Q: What does r²SCAN+rVV10 give for Ba$_{4}$AsI$_{5}$ in C2/m, No. 12?
A: The I 5p electron count per atom (filled states) is 5.7 and the centroid of the occupied I 5p PDOS (E$_{VBM}$ = 0) is -2.63 eV.